Computed values

At the PBEsol level, BaLi2Se2 (I4/mmm, no. 139) shows an average volume per atom of 22.2 Å³/atom.
At the PET-OMAD-S (machine-learned potential) level, B2 AgMg shows a compression modulus of 67 GPa. Experiment gives AgMg (Pm-3m) a bulk modulus of 64.8 GPa (beta', single crystal, 350 K, from single-crystal elastic constants).
According to PBE, TaNb2C3 (P-6m2, no. 187) has a compression modulus of 277 GPa.
At the MACE-MPA-0 (machine-learned potential) level, Ta4NBr (P4mm, no. 99) (remark: without LO-TO splitting) shows a top zone-centre optical mode of 383 cm⁻¹.
According to LDA, InGaAl2P3As (Amm2) (Amm2 order with 50% unlike pairs) (remark: doubtful: it includes the strain energy of another functional's geometry) has a ΔHf of -0.41 eV atom⁻¹.
At the PBEsol level, In2GaAl3P3As3 (Cm, no. 8) shows a calculated bandgap of 1.26 eV.
At the PBE level, Fe4N (tetrairon nitride) (P-43m, no. 215) shows a mean density of states in a window of roughly ±0.2 eV centred on EF of 1.177 states/eV per atom.
According to PBEsol, Nb2WCrN4 (Amm2, no. 38) (+1% biaxial strain in the (001) plane) has a magnetic moment of 0.19 μB/atom.
At the WC level, Mo2SSe2Te (P3m1, no. 156) shows a calculated bandgap of 0.44 eV.
According to GW (G0W0@PBE), In3GaS4 (P3m1, no. 156) (on the lattice of In3GaSe4) has a calculated minimum direct band gap of 1.020 eV.
At the HSE06@PBE level, an ultrathin sheet of Hf2TeSeS2 shows an electron affinity of 4.53 eV.
According to MACE-MPA-0+D3(BJ) (machine-learned potential), Li2Bi2SO3 (Imm2, no. 44) has an average volume per atom of 18.4 Å³/atom.
According to PBE, WMo5N6 (P-3m1, no. 164) has an a of 2.858 Å, a lattice parameter c of 17.15 Å, a D_calc of 10.24 g/cc, a nearest-neighbor distance averaged over all atoms of 2.177 Å, a shortest bond length from W to its first coordination sphere of 2.179 Å and a largest W–ligand distance in the first coordination shell of 2.179 Å.
At the PBEsol level, an ultrathin sheet of PbO (lead(II) oxide) shows a VBM depth below vacuum of 4.66 eV.
According to r²SCAN, SnGeSi5C5 (Cm) (+2% biaxial strain in the (001) plane) has an a of 17.04 Å, a b of 3.029 Å, a lattice parameter c of 10.16 Å, a D_calc of 3.130 g/cc, a nearest-neighbor distance averaged over all atoms of 1.869 Å and a shortest bond length from Si to its first coordination sphere of 1.759 Å.
According to PBE+D3(BJ), Ga4TeSe2S (R3m, no. 160) (-1.2% biaxial strain in the (0001) plane) has a harmonic mean of the directional hole effective masses of 0.256 m₀, a strain-induced change in total energy of 2.598 meV atom⁻¹ and an average in-plane stress (tensile positive) of -1.313 GPa.